Ag in place of one Al atom in the top plane of the Al/Ir-terminated IrAl(110) surface
functional: r²SCAN+rVV10 on rescaled rev-vdW-DF2 geometries
remark: the same calculation in rev-vdW-DF2 missed its lab check on pure metals
substitution energy of Ag for Al relative to bulk Ag and bulk Al: 2.43 eV
energy of segregation from the corresponding site 4.4 Å deep to this site (negative if favorable): -1.27 eV

O_Si in TiSi(210) (Si/Ti-terminated, site depth 5.0 Å), axes b < c < a
functional: rev-vdW-DF2
remark: this method missed its lab check on pure metals
substitution energy ΔE_sub (O reservoir: H2O gas minus H2, Si reservoir: solid Si): 0.42 eV

Ge replacing one Si atom in the outermost atomic layer of the Si-terminated (112) surface of tetragonal MoSi2
functional: RPBE on rescaled rev-vdW-DF2 geometries
remark: the same calculation in rev-vdW-DF2 missed its lab check on pure metals
substitution energy of Ge for Si relative to bulk Ge and bulk Si: -0.16 eV
energy of segregation from the corresponding site 4.4 Å deep to this site (negative if favorable): -0.82 eV

Ag in place of one Si atom 4.2 Å below the Si-terminated MnP-type RhSi(011) surface, axes b < a < c
functional: r²SCAN+rVV10 on rescaled rev-vdW-DF2 geometries
remark: the same calculation in rev-vdW-DF2 missed its lab check on pure metals
substitution energy of Ag for Si relative to bulk Ag and bulk Si: 3.67 eV